DFT results

carbon-doped GaAlAs$_{2}$ (P-4m2) with [C_Ga] = 1.4×10²¹ cm⁻³ (12.5% of that sublattice), neutral dopants arranged periodically in an ordered alloy, fixed undoped r2SCAN cell, without spin-orbit interaction by LAK on r²SCAN geometries (remark: not checked against measurements; its carriers are neither clearly free nor bound) → calculated minority-spin in-gap impurity band centroid above the valence band edge 1.51 eV, calculated offset from the valence band maximum to the lower edge of the minority-spin in-gap dopant band 0.90 eV, calculated energy from the top of the valence band to the top of the minority-spin impurity band within the bandgap 1.69 eV, occupancy of the minority-spin in-gap impurity band 13 %, proportion of the impurity-induced minority-spin gap states residing on carbon 20 %, projection of the spin-down (minority) in-gap impurity band onto the atoms adjacent to C 36 %
Ce-doped α-Ga$_{2}$O$_{3}$ (space group R-3c), 1.56% Ce on the Ga sublattice, 6.5×10²⁰ cm⁻³, non-SOC calculation, ordered array of neutral impurities, host at its undoped r2SCAN lattice constants by r²SCAN (remark: not checked against measurements; dopant states pin the Fermi level, so the carrier count is an estimate) → calculated minority-spin in-gap impurity band centroid above the valence band edge 0.12 eV, calculated offset from the valence band maximum to the lower edge of the minority-spin in-gap dopant band 0.09 eV, calculated energy from the top of the valence band to the top of the minority-spin impurity band within the bandgap 0.14 eV, occupancy of the minority-spin in-gap impurity band 100 %, proportion of the impurity-induced minority-spin gap states residing on cerium 7 %, projection of the spin-down (minority) in-gap impurity band onto the atoms adjacent to Ce 44 %
β-Ga2O3 (C2/m) with Te on 4.17% of the Ga sites (1.6×10²¹ cm⁻³), periodic array of neutral dopants, site beside 6 O, at the undoped r2SCAN lattice, site symmetry m, no spin-orbit coupling by LAK on r²SCAN geometries (remark: not checked against measurements; another form is close in energy, and other methods may prefer it) → calculated minority-spin in-gap impurity band centroid above the valence band edge 1.42 eV, calculated offset from the valence band maximum to the lower edge of the minority-spin in-gap dopant band 1.16 eV, calculated energy from the top of the valence band to the top of the minority-spin impurity band within the bandgap 1.51 eV, occupancy of the minority-spin in-gap impurity band 100 %, proportion of the impurity-induced minority-spin gap states residing on tellurium 27 %, projection of the spin-down (minority) in-gap impurity band onto the atoms adjacent to Te 60 %